DFT results

formula; system; method; remark; result
non-crystalline SiO2 with 4.1 surface OH groups per square nanometer; "reaction O-H* + MoOCl4 → O-MoOCl3* + HCl at a full inhibitor layer of butylphosphonic acid (bound by BuPO3H2 + OH* → PC4H10O3* + H2O; 3.4 per nm²), less one molecule per cell,, 1.45 nm² of surface per supercell"; HSE06-D3(BJ)//r2SCAN+rVV10; "not checked against measurements; one patch of a glass that a learned potential made; the slab has a lower form"; "transition-state energy relative to the separated reactants 0.74 eV; activation barrier from the adsorbed state 2.22 eV; ΔE_TS = E_TS(with inhibitor) − E_TS(without inhibitor), best site on each surface 1.14 eV; adsorbed-product state energy with respect to the isolated reactants -0.23 eV; reaction energy including product desorption, relative to the separated reactants -0.10 eV"
Ru(0001) (clean surface); "reaction Ru(tmm)(CO)3 → Ru(tmm)(CO)2* + CO* (Ru(tmm)(CO)3 = tricarbonyl(trimethylenemethane)ruthenium) at a full inhibitor layer of benzotriazole (bound by benzotriazole → C6H5N3*; 1.9 per nm²), 1.57 nm² of surface per supercell"; rev-vdW-DF2//r2SCAN+rVV10; "not checked against measurements; from a constrained structure, not a true saddle; the inhibitors move aside, over an unknown barrier"; "transition-state energy relative to the separated reactants -1.69 eV; ΔE_TS = E_TS(with inhibitor) − E_TS(without inhibitor), best site on each surface 1.65 eV"
amorphous Si3N4 with 4.3×10¹⁴ cm⁻² NH2 and 4.3×10¹⁴ cm⁻² NH; "reaction [C5H7O2]* + Mo(NtBu)2(NMe2)2 → NMe2* + [C5H7O2]Mo(NtBu)2(NMe2) (Mo(NtBu)2(NMe2)2 = bis(tert-butylimido)bis(dimethylamido)molybdenum) at a full inhibitor layer of acetylacetone (enol) (bound by Hacac + NH2* → C5H7O2* + NH3; 3.4 per nm²), less one molecule per cell,, 1.16 nm² of surface per supercell"; ωB97M-V//r2SCAN+rVV10; "not checked against measurements; from a constrained structure, not a true saddle; its edge-sharing tetrahedra may be unusually reactive; one patch of a glass that a learned potential made; the slab has a lower form"; transition-state energy relative to the separated reactants 3.46 eV